Relaxed structures from a DFT study of Sb on Sn's site next to a vacancy of Sn in SnO2 (P42/mnm)

They can include metastable forms, forms that only their symmetry keeps from distorting, and reference structures, such as a clean host or a free molecule. Many lattices were held, and may come from another functional. Learned potentials proposed many of the starting structures, and made any amorphous part.

A supercell with the defect (80 O, 1 Sb and 38 Sn atoms, charge -2, net moment 1 μB), relaxed in HSE06:
119
Lattice="9.5191 -4.7596 -6.4013 -4.7596 -9.5191 6.4013 -9.5191 4.7596 -6.4013" pbc="T T T"
O 0.897 -0.906 -11.255
O 1.434 -3.269 -9.596
O -1.462 -1.457 -9.606
Sn 0.001 -0.004 -9.618
O -3.294 1.452 -9.619
O -3.839 -5.669 -7.986
O -0.911 -3.825 -7.989
O 3.806 -3.833 -7.998
Sn -2.383 -2.386 -7.988
Sn 2.357 -2.354 -7.984
O -3.843 -0.924 -7.993
O 0.897 -0.897 -7.994
O -5.693 0.932 -8.017
O -3.317 -8.102 -6.383
O -1.478 -6.254 -6.429
O 3.304 -6.214 -6.395
Sn -0.022 -4.782 -6.397
Sn 4.765 -4.759 -6.409
Sn -4.753 -4.744 -6.396
O -3.294 -3.295 -6.375
O 1.446 -3.297 -6.378
O 6.156 -3.26 -6.379
O -1.467 -1.456 -6.424
O -6.222 -1.443 -6.403
Sn -4.776 0.032 -6.399
O -8.015 1.383 -6.371
O -3.355 1.504 -6.434
O 0.831 -1.161 -4.994
O -5.657 -8.619 -4.855
O -0.908 -8.605 -4.797
O 3.857 -8.572 -4.799
Sn -7.136 -7.134 -4.817
Sn -2.372 -7.149 -4.808
Sn 2.384 -7.142 -4.798
Sn 7.142 -7.146 -4.808
O -3.85 -5.715 -4.811
O 0.92 -5.696 -4.798
O 5.687 -5.688 -4.8
O -0.937 -3.879 -4.812
O 3.847 -3.875 -4.791
O -5.686 -3.833 -4.799
Sn -7.127 -2.373 -4.796
Sn 2.442 -2.43 -4.774
Sn -2.353 -2.335 -4.764
O -8.582 -0.922 -4.79
O -3.869 -0.909 -4.817
O -5.693 0.928 -4.777
Sn -7.142 2.38 -4.803
O -1.483 -10.957 -3.197
Sn 0.023 -9.54 -3.198
Sn 4.764 -9.535 -3.2
O -3.292 -8.075 -3.207
O 1.469 -8.068 -3.199
O 6.224 -8.063 -3.197
O -6.214 -6.219 -3.219
O -1.456 -6.227 -3.199
O 3.305 -6.213 -3.2
Sn -4.754 -4.771 -3.204
Sn 4.775 -4.77 -3.188
Sn -9.547 -4.734 -3.203
Sn -0.006 -4.747 -3.197
O -3.339 -3.352 -3.203
O -8.062 -3.29 -3.197
O 1.487 -3.334 -3.189
O -1.503 -1.513 -3.202
O -10.936 -1.412 -3.195
O -6.212 -1.446 -3.195
Sn -9.516 0.009 -3.195
Sn -4.738 0.014 -3.195
O -3.322 1.49 -3.187
O -5.702 -8.566 -1.666
Sn -11.941 -2.431 -1.651
Sn 2.422 -11.927 -1.592
O 0.936 -10.452 -1.597
O -0.904 -8.606 -1.603
O 3.858 -8.57 -1.603
Sn -2.37 -7.152 -1.59
Sn -7.152 -7.116 -1.609
Sn 2.387 -7.139 -1.599
O -8.6 -5.67 -1.628
O -3.844 -5.708 -1.594
O 0.916 -5.707 -1.606
O -0.912 -3.865 -1.578
O -10.418 -3.842 -1.572
O -5.686 -3.832 -1.606
Sn -7.132 -2.374 -1.6
Sn 2.343 -2.356 -1.576
Sn -2.34 -2.35 -1.649
O -8.572 -0.901 -1.585
O -3.856 -0.917 -1.588
O 0.958 -0.979 -1.387
Sb -0.003 -0.003 -0.086
O -1.433 -10.997 0.014
O 3.258 -10.903 0.021
Sn 0.025 -9.532 0
Sn -4.849 -9.425 0.007
O -3.272 -8.09 -0.009
O 1.473 -8.062 0.002
O -10.914 -6.261 0.029
O -1.458 -6.23 0.019
O -6.254 -6.145 -0.034
Sn -9.495 -4.78 0.007
Sn 0.006 -4.784 0.008
Sn -4.753 -4.741 -0.01
O -8.052 -3.302 0.002
O -3.28 -3.276 -0.03
O -1.44 -1.429 0.019
O -5.715 -8.526 1.472
O 0.916 -10.444 1.623
O -0.889 -8.591 1.576
Sn -7.092 -7.168 1.598
Sn -2.404 -7.158 1.632
O -8.568 -5.686 1.608
O -3.83 -5.644 1.581
O -0.906 -3.82 1.593
O -1.476 -10.968 3.203
O -3.219 -8.052 3.176
O -6.234 -6.182 3.214
O -5.714 -8.546 5.015
